compound  space group  case  functional  remark  energy of the first plasmon for the polarisation of highest conductivity or averaged over polarisations [eV]
La2O2Te5  Cmcm, No. 63  -  r2SCAN, for the best-conducting or the mean polarisation  -  4.29
Ga7N6  P3m1, No. 156  -  r2SCAN, for the best-conducting or the mean polarisation  above a zero of ε1 at 1.20 eV that is too damped to count  18.52
Ca2LaY5Te8  R-3m, No. 166  -  r2SCAN+rVV10, for the best-conducting or the mean polarisation  above a zero of ε1 at 1.94 eV that is too damped to count  15.26
Na5Sb  Pmmn  -  r2SCAN, for the best-conducting or the mean polarisation  above a zero of ε1 at 0.66 eV that is too damped to count  8.55
W6MoRe2O24F3  C2/m, No. 12  -  r2SCAN, for the best-conducting or the mean polarisation  -  2.02
AcTe3  Cmcm  wavelength: 633, thickness: 10  r2SCAN+rVV10, for the best-conducting or the mean polarisation  above a zero of ε1 at 2.78 eV that is too damped to count  14.72
Sc4O2S3  P6_3/mmc, No. 194  -  r2SCAN, for the best-conducting or the mean polarisation  above a zero of ε1 at 0.54 eV that is too damped to count  11.41
ReO2  P42/mnm  -  r2SCAN, for the best-conducting or the mean polarisation  -  3.63
molybdenum(IV) oxide (MoO2)  Pnma, No. 62  -  r2SCAN, for the best-conducting or the mean polarisation  above a zero of ε1 at 1.74 eV that is too damped to count  14.03
Ti6ON  P-31c, No. 163  -  r2SCAN, for the best-conducting or the mean polarisation  above a zero of ε1 at 0.30 eV that is too damped to count  10.26
Li16Cu32GaGe3Si12  I4mm, No. 107  -  r2SCAN, for the best-conducting or the mean polarisation  above a zero of ε1 at 2.15 eV that is too damped to count  16.54
Cu9Al3Si  P-43m  -  r2SCAN, for the best-conducting or the mean polarisation  above a zero of ε1 at 0.75 eV that is too damped to count  16.45